* amorphous 4:1:1 indium-gallium-zinc oxide, metal atom (of those within 4 Å) whose 1s level changes most at an O vacancy (charge +2): LAK on r2SCAN geometries (remark: such values missed their lab check, which had only other elements; a learned potential made the glass; most sites include a lasting rearrangement of the glass) average absolute ¹¹⁵In quadrupole coupling constant C_Q over 13 sites occupied by In 229 MHz, minimum magnitude of the ¹¹⁵In quadrupolar coupling constant C_Q over 13 In sites 92 MHz, ¹¹⁵In quadrupole coupling e²qQ/h (C_Q), largest magnitude among 13 sites occupied by In 382 MHz, SD (1σ) of abs(C_Q) for ¹¹⁵In over 13 In sites 84 MHz
* amorphous 1:4:1 indium-gallium-zinc oxide, O atom (bonded to 1 In and 2 Ga at 1.84 to 2.25 Å), pristine, quenched model 2: LAK on r2SCAN geometries (remark: such values missed their lab check; a learned potential made the glass) C_Q(¹⁷O) -4.98 MHz
* Si(111) whose top-layer Si atoms each carry one H, etch step (*Si)3SiH + CF2(g) → (*Si)2SiH-CF2-*Si (CF2 inserting into the Si-Si back bond), 1.15 nm^2 surface supercell: ωB97M-V//r2SCAN+rVV10 with a CCSD(T) cluster correction (remark: r2SCAN+rVV10 missed its lab check on barriers) activation energy from the adsorbed state 1.01 eV, transition-state energy vs. reactants at infinite separation 0.89 eV, reverse activation energy 1.89 eV, overall energy barrier (largest energy rise from any state to any later state) 1.01 eV
* two-atom system of uncharged Tc and Cd in free space, lowest-lying state found, rV(r)/(Z_1Z_2) in atomic units: scalar-relativistic r2SCAN (remark: not checked against measurements) screening function φ(0.8 Å) 0.0155, screening function φ(0.9 Å) 0.0105, screening function φ(1 Å) 0.00736
* reaction H2* → 2 H* on Mo(110) precovered with 1.1 PhEt per nm², 1.75 nm² cell, PhEt: ethylbenzene: harmonic transition-state theory on rev-vdW-DF2 (remark: this method missed its lab check on clean surfaces' barriers) log10 of the site-normalized backward rate constant in s⁻¹ at unit coverages, 300 °C 4.8, base-10 logarithm of the reaction probability per incident gas molecule at 300 °C, if not blocked by the layer 0.0
* rutile TiO₂ supercell (8 formula units) with 1 Al substituting for Ti and 1 F for O, lowest-energy config. found, fully strained (101) epi film on IrO₂, SG P1: DFT-PBEsol (remark: not checked against measurements; for one orientation of the dopants) ΔE_strain relative to the unstrained structure 8.1 meV per formula unit, average in-plane stress σ_avg (> 0 for tension) -2.5 GPa, film in-plane strain set through the basal cell parameter (positive in tension) -2.40 %, in-plane misfit strain from the c lattice constant (tensile positive) 7.49 %
* polar Pca2_1 Hf₀.₅Zr₀.₅O₂(001) slab between the (111) faces of two platinum electrodes shorted together, film thickness 8 cation planes, chemically ordered alloy, face-centered cubic platinum strained in-plane to match the film, atomically sharp interfaces, single-domain state, P measured from cubic fluorite: self-consistent HSE06 on r2SCAN+rVV10 geometries (remark: not checked against measurements; the electrode is strained by up to 5.7%; an electrode reconstructed; a hybrid is unreliable in the metal) out-of-plane electric field in the film (negative when opposite to the polarization) 0.6 MV/cm
* gaseous CoH, name: cobalt monohydride: CCSD(T)//ωB97X-D3(BJ) (remark: not checked against measurements; spin-contaminated; a ground state's spin is unsure) adiabatic EA 0.64 eV
* wurtzite GaN in P63mc, Hg on Ga's site, net spin 1 μB at charge 0 and 0 μB at charge -1: DFT-r2SCAN (remark: such energies were too low in their lab check) vertical transition energy for radiative electron capture, initial charge state 0 1.70 eV, E_opt (vertical), hole photoionization to the valence band from charge 0 0.67 eV
* hexagonal niobium disilicide in P6₄22, hexagonal, (101̄0) surface, outer planes as cut: Si/Si2/Nb/Si2 at depths of 0.0/0.7/1.3/2.0 Å: r2SCAN+rVV10//rev-vdW-DF2 (remark: not checked against measurements) surface energy γ (at mid-range chemical potentials) 2.58 J/m²
* HI on Rh(111) with 6.0 preadsorbed I atoms per nm², cell cross-section 1.01 nm^2: r2SCAN+rVV10//rev-vdW-DF2 (remark: the same calculation in rev-vdW-DF2 missed its lab check on clean surfaces; the slab's lower magnetic state isn't used) E_ads (negative if bound) -0.72 eV
* the gas-phase reaction InH2(CF3) → InH + CHF3: ωB97M-V//PBE0-D3(BJ) (remark: not checked against measurements) single-step enthalpy barrier at 298 K 233.1 kJ/mol, activation Gibbs energy ΔG‡ at 298 K and 1 bar for a single step 232 kJ/mol, activation Gibbs energy ΔG‡ at 500 K and 1 bar for a single step 231 kJ/mol, activation Gibbs energy ΔG‡ at 700 K and 1 bar for a single step 231 kJ/mol